Simulation summary

crystal, space group, system, functional, result, lab value
ordered Ga0.5Al0.5P0.375As0.625, Pm, -, PBE0+D3(BJ)-ATM, calculated largest eigenvalue gap in the neighborhood of the Fermi level 2.555 eV; calculated gap between the highest occupied and lowest unoccupied levels 2.555 eV, -
Br1 Li1 O4, -, 2D sheet, GGA-PBE, calculated largest eigenvalue gap in the neighborhood of the Fermi level 3.518 eV; calculated gap between the highest occupied and lowest unoccupied levels 3.518 eV, -
SnSe2, -, "Bi substituting for Sn in a sheet, 25% Bi", BLYP, calculated largest eigenvalue gap in the neighborhood of the Fermi level 0.375 eV; calculated gap between the highest occupied and lowest unoccupied levels 0.000 eV, -
barium hafnium oxide (Ba2HfO4), I4/mmm, "neutral point defect V_O (next to 1 Hf), 35-site supercell", HSE06@PBE, calculated largest eigenvalue gap in the neighborhood of the Fermi level 3.978 eV; calculated gap between the highest occupied and lowest unoccupied levels 0.940 eV, -
CsAuO, I4/mmm, -, HSE06@PBE, calculated largest eigenvalue gap in the neighborhood of the Fermi level 2.614 eV; calculated gap between the highest occupied and lowest unoccupied levels 2.614 eV, -
cesium calcium hydride (CsCaH3), R-3m, "ε_biaxial = -1%, strain plane (111) in the ordered-cell basis", GGA-PBE, calculated largest eigenvalue gap in the neighborhood of the Fermi level 2.965 eV; calculated gap between the highest occupied and lowest unoccupied levels 2.965 eV, -
potassium magnesium phosphide (KMgP), Cmme, "point defect Ba_K, -4.5% biaxial strain in the (110) plane (indexed on the ordered cell), 1 in 8", r2SCAN meta-GGA, calculated largest eigenvalue gap in the neighborhood of the Fermi level 1.934 eV; calculated gap between the highest occupied and lowest unoccupied levels 0.000 eV, -
hydrophilite (CaCl2), -, "point defect S_Cl, S doping level: 6.25%", HSE06@PBE, calculated largest eigenvalue gap in the neighborhood of the Fermi level 3.872 eV; calculated gap between the highest occupied and lowest unoccupied levels 2.385 eV; M_tot per cell 1 Bohr magnetons; maximum local spin moment 0.450 Bohr magnetons, "undoped CaCl2 (Pnnm): band gap 10.5 eV (single crystal, XPS and quantum yield)"